Calculations on Ag2Au2In (C2/m, monoclinic) with DFT (r2SCAN) yield an average Ag-site bond length (12 nearest neighbors) of 2.948 Å.

With DFT (r2SCAN), we obtain for AgAu4Ba2MgZn4 (C2/m, monoclinic) an average Ag-site bond length (12 nearest neighbors) of 2.946 Å.

With DFT (r2SCAN), we obtain for Pd10ZnAg (C2/m) an average Ag-site bond length (12 nearest neighbors) of 2.795 Å.

Calculations on AgAl6 (C2/m, monoclinic) with DFT (r2SCAN) yield an average Ag-site bond length (12 nearest neighbors) of 2.851 Å.